Simulation summary

[DFT (PBE)] Tl2ZnZrS4 (space group C2/m): shortest Tl–neighbor distance in the first coordination shell = 3.008 Å, longest Tl–X distance (X = first-shell neighbor) = 3.726 Å